Calculated properties

Crystal	Symmetry	Functional	Density [g/cm³]	Cohesive energy [eV/atom]
monoclinic Na₄Al₂TaNbO₁₀	Pm, No. 6	r²SCAN	4.43	5.81